r2SCAN+rVV10 predicts that the ligand transfer O* + PCl3 → O-PCl2* + Cl*, which hands Cl to a top Zr atom (originally bonded to 6 O) on unmodified (-111) face of monoclinic-phase ZrO$_2$ (surface unit cell of 1.33 nm²) (remark: not checked against measurements; a higher saddle may lie on the way; a lower path may exist; other bonds change too; the saddle may be that of another motion) has a forward activation barrier from an intermediate state of 1.31 eV, an energy of the TS referenced to the separated reactants of 0.21 eV, an E$_a$,rev (from an intermediate) of 3.29 eV and an overall barrier (largest rise from any state to a later one) of 1.31 eV.

ωB97M-V/SMD//B3LYP-D4 predicts that Si-N bond breaking in silicon nitride (modeled by the cluster Si(OH)F$_2$-NHSiH$_3$) by an aqueous etchant of HF plus HCl (explicit solvation by 3 extra waters, 1 molar etchant in preassociated form, associative channel) (remark: this method missed its lab check; the change with temperature is unreliable; ωB97M-V's Si-N barriers are far below those from measured etch rates) has a ΔG‡(80 °C, largest rise from reactants or any earlier minimum) of 49.3 kJ/mol and a log10(k$_{Eyring}$/s⁻¹) per bond at 80 °C with 1 mol/L pre-associated etchant of 5.6.

RPBE on rescaled r2SCAN geometries predicts that a free-standing 1.84 nm thick (100) film of NbP (I41md) (11 atomic layers) (remark: functionals differ widely on its moments; another spin state competes) has a max. site magnetic moment of 0.00 μB.

LAK on r2SCAN geometries predicts that an O atom (bonded to 3 Ga; 3.02 Å from the defect) at an O vacancy (charge +2; the missing O was bonded to 1 In, 1 Ga and 2 Zn; nearest metals Ga at 1.9 Å, Zn at 2.3 Å, Zn at 2.3 Å, In at 2.8 Å and Zn at 3.4 Å) in amorphous 1:3:2 indium-gallium-zinc oxide (remark: such values missed their lab check; a learned potential made the glass) has a NQCC C_Q for ¹⁷O of 5.81 MHz.

harmonic transition-state theory on optB88-vdW//rev-vdW-DF2 predicts that the reaction Al(CH3)3Cl* + WO2Cl* → Al(CH3)2Cl* + WO2(CH3)Cl* on W(110) (remark: the same calculation in rev-vdW-DF2 missed its lab check on barriers; only an estimate, as no saddle converged) has a log10 of the reverse rate constant in s⁻¹ at 300 °C, per site at unit coverages of 3.6.

ωB97X-D3(BJ) predicts that the transition state for the gas-phase ligand-exchange reaction Sn(C$_2$H$_5$)$_2$(CH$_3$)$_2$ + Zn(C$_2$H$_5$)$_2$ → Sn(C$_2$H$_5$)$_3$(CH$_3$) + Zn(C$_2$H$_5$)(CH$_3$) (on the singlet potential energy surface) has an absolute frequency of the imaginary mode of 171 cm⁻¹, an internuclear distance R(Sn–Zn) of the additional bond between the two reactant fragments of 2.66 Å, a Sn-Zn Mayer bond order (extra bond between the reactants) of 0.23 and a Hirshfeld fragment charge (first reactant) of 0.02 e.

HSE06 predicts that interstitial Pt inside the layer in free-standing monolayer 2H-MoTe2 (remark: the defect holds the carrier little better than the perfect sheet does; such values missed their lab check) has a (−/2−) double acceptor level above the valence band of 1.73 eV, a (−/2−) double acceptor level below the conduction band of -0.17 eV and a vacuum-referenced (-1/-2) charge transition level of -3.48 eV.

r2SCAN predicts that an O atom (bonded to 2 Ga and 1 Zn; 3.50 Å from the defect) at interstitial H (charge +1; as a hydroxyl; nearest metals Ga at 2.4 Å, Ga at 2.6 Å, In at 2.6 Å, Zn at 2.8 Å and In at 3.3 Å) in amorphous 1:4:1 indium-gallium-zinc oxide (remark: such values missed their lab check; a learned potential made the glass; includes a lasting rearrangement of the glass) has a NQCC C_Q for ¹⁷O of 3.03 MHz and a quadrupolar asymmetry of 0.62.

HSE06 gives interstitial H next to interstitial H in ZrSiO4 (I41/amd) (charge +1, spin 1/2, about C1 symmetry, nucleus: Si with 4 O at 1.60 to 1.69 Å, 3.87 Å from the atom with the most spin) (remark: this charge is never the stable one; the isotropic part lacks core polarization) a Fermi-contact hyperfine coupling a for silicon-29 of -7.70 MHz and a silicon-29 dipolar hyperfine coupling constant (A∥ − A$_{iso}$)/2 of -0.49 MHz.

HSE06 on r2SCAN geometries predicts that an O atom (bonded to 1 Ga and 3 Zn; 3.38 Å from the defect) at an O vacancy (charge 0; the missing O was bonded to 1 Ga and 3 Zn; nearest metals Zn at 1.6 Å, Zn at 1.7 Å, Ga at 1.8 Å, Zn at 2.3 Å and Zn at 3.5 Å) in amorphous Ga-Zn mixed oxide with a molar Ga-to-Zn ratio of 1:2 (remark: such values missed their lab check; a learned potential made the glass) has a NQCC C_Q for ¹⁷O of -3.72 MHz.

rev-vdW-DF2 gives the reaction Hf(N(CH3)2)(NH2)(Cp)* → Hf(NH2)(Cp)* + N(CH3)2* on Hf/N-terminated HfN(100) (remark: this method puts whole depositions too far uphill) a surface reaction energy ΔE, each adsorbate in its own cell of 0.46 eV.

RPBE//r2SCAN+rVV10 predicts that the reaction Sc* + NH3(g) → Sc(NH3)* at a top Sc atom (originally bonded to 6 F) on hexacoordinate site on the (100) face of ScF$_3$ (surface unit cell of 1.62 nm²) (remark: not checked against measurements; a state may be metastable) has a reaction energy of the ligand uptake step of -0.77 eV.

LAK on r2SCAN geometries predicts that a Ga atom (bonded to 4 O at 1.80 to 1.91 Å) in amorphous Ga2O3 (defect-free, quenched sample 6) (remark: such values missed their lab check; a learned potential made the glass) has a ⁷¹Ga NMR quadrupolar coupling parameter C_Q of -17.9 MHz.

HSE06 on r2SCAN geometries gives a Ga atom (bonded to 5 O; 3.48 Å from the defect) at interstitial H (charge -1; as a hydroxyl; nearest metals In at 2.8 Å, In at 2.8 Å, In at 3.0 Å, In at 3.0 Å and In at 3.2 Å) in amorphous In-Ga mixed oxide with a molar In-to-Ga ratio of 2:1 (remark: such values missed their lab check; a learned potential made the glass; metals trap two of the electrons, and in HSE06 such forms are almost never as stable as charge +1; includes a lasting rearrangement of the glass) a ⁷¹Ga NMR quadrupolar coupling parameter C_Q of -18.8 MHz.

LAK on r2SCAN geometries predicts that an O atom (bonded to 2 Ga and 1 Zn; 2.65 Å from the defect) at interstitial H (charge +1; as a hydroxyl; nearest metals Ga at 2.3 Å, Ga at 2.6 Å, Ga at 2.7 Å, Ga at 3.1 Å and Ga at 3.3 Å) in amorphous Ga-Zn mixed oxide with a molar Ga-to-Zn ratio of 2:1 (remark: such values missed their lab check; a learned potential made the glass; includes a lasting rearrangement of the glass) has a NQCC C_Q for ¹⁷O of 5.03 MHz.

PBEsol ΔSCF on HSE06 geometries gives an Al atom (bonded to 4 O at 1.73 to 1.83 Å; 2.3 Å from the defect's centre; 2.1 Å into the amorphous Al2O3 from the interface at the Ga face (0001) of GaN) at an O vacancy with added 2 H (charge +4; 1.7 Å into the amorphous Al2O3 from the interface at the Ga face (0001) of GaN) in a stack of GaN(0001)–Al$_2$O$_3$ interface structure (remark: atoms' shifts narrowly missed their lab check; one small model of the interface; the glass has partly ordered; includes a wider rearrangement of the stack; the passivant doesn't stay bonded at the defect; the frozen core made Al's shifts 12% off in test molecules) a XPS binding-energy shift of Al 2p from the same atom's defect-free value of 2.03 eV, an initial-state Al 2p binding energy shift relative to the same atom in the defect-free structure of 2.02 eV and a final-state contribution to the Al 2p core-level shift relative to the same atom without the defect of 0.01 eV.

r2SCAN on r2SCAN+rVV10 geometries predicts that the reaction Hf-O + CH3OH → Hf-OCH3 + H-O of one molecule with one Hf-O bond in amorphous-phase HfSiO$_4$ (at one representative 2.11 Å Hf–O bond, attacked Hf coordinated by 6 O, leaving O by 1 Si and 2 Hf at 92° and 135° to that bond) (remark: the same calculation in r2SCAN+rVV10 missed its lab check on reaction energies; a learned potential made the glass; other bonds change too; the search is unsure in glasses with a metal; the attacked bond doesn't fully break) has a net reaction energy E$_{rxn}$ (reference: molecule in vacuum and empty glass matrix, negative values favorable) of 1.77 eV.

RPBE//rev-vdW-DF2 gives the surface step Rh(CF$_3$C(O)CC(CF$_3$)O)(CO)$_2$* → Rh(CO)$_2$* + CF$_3$C(O)CC(CF$_3$)O* on the Rh(100) surface (remark: this method puts whole depositions too far uphill) a surface reaction energy ΔE, each adsorbate in its own cell of -0.58 eV.

transition-state theory with Eckart tunneling on PBE0-D3(BJ)//ωB97X-D3(BJ) predicts that gas-phase ligand exchange between InH$_2$Cl and SiH$_4$ to form InH$_3$ and SiH$_3$Cl (remark: not checked against measurements) has a log₁₀ of the second-order rate constant (cm³ molecule⁻¹ s⁻¹) in the infinite-pressure limit at 100 °C of -22.7, a log₁₀ of the second-order rate constant (cm³ molecule⁻¹ s⁻¹) in the infinite-pressure limit at 200 °C of -20.5, a log₁₀ of the second-order rate constant (cm³ molecule⁻¹ s⁻¹) in the infinite-pressure limit at 300 °C of -19.1 and a log₁₀ of the second-order rate constant (cm³ molecule⁻¹ s⁻¹) in the infinite-pressure limit at 400 °C of -18.1.

DD-RSH-CAM gives interstitial Pt in ferroelectric LiTaO3 (R3c) (remark: a lower state may be missing; spin-orbit coupling matters here, and is left out; less sure for a partly filled d or f shell; an unsure finite-size correction; a charge may not be stable; the carriers may be the host's own; the guest may have taken a host atom's site; this method missed its lab check) a (6+/5+) transition level above the valence band of 1.16 eV and a (6+/5+) transition level below the conduction band of 5.38 eV.

r2SCAN with semicore states gives an O atom (bonded to 2 Ga and 1 Zn at 1.79 to 2.03 Å) in amorphous Ga-Zn mixed oxide with a molar Ga-to-Zn ratio of 1:1 (quenched sample no. 3, free of defects) (remark: such values missed their lab check; a learned potential made the glass) a NQCC C_Q for ¹⁷O of -4.33 MHz.

r2SCAN+rVV10 predicts that one CO2 molecule in amorphous TiSi2O6 (at one cell's bottleneck, in a ring of 2 Ti, 4 Si and 6 O atoms, centred 2.3 Å from the nearest atom of the undisturbed glass, closest contact C to O 2.51 Å, at the transition state) (remark: a learned potential made the glass; bonds of the glass change; for the intact gas, which may also react with the glass) has a 7th highest harmonic normal-mode frequency of the gas species with the glass network fixed of 170 cm⁻¹ and a 8th highest harmonic normal-mode frequency of the gas species with the glass network fixed of 140 cm⁻¹.

r2SCAN molecular dynamics predicts that the recoil ejection of In from the surface of bare In0.5Ga0.5As(110) (kick 50° from the outward normal at a random open azimuth to the In atom, which has 3 In-As bonds to the surface and lies 0.71 Å below the highest atom, 1.46 nm² cell at 0 K) (remark: not checked against measurements; may be off, as the trajectory didn't conserve energy well) has an outward E$_{kin}$ of In after escape (estimate for 9.646 eV recoil) of 0.04 eV.

optB86b-vdW on r2SCAN geometries predicts that vacancy-mediated migration of Mn in hexagonal vanadium mononitride (P-6m2) (substitutional on the V site, paired with a V vacancy, chemical potentials limited by the elemental phases or spontaneous vacancy formation, competing compounds neglected) (remark: the same calculation in r2SCAN missed its lab check; diffusion in real samples may be far faster) has a V-rich activation energy for diffusion via equilibrium vacancies of 7.11 eV and a N-rich activation energy for diffusion via equilibrium vacancies of 4.38 eV.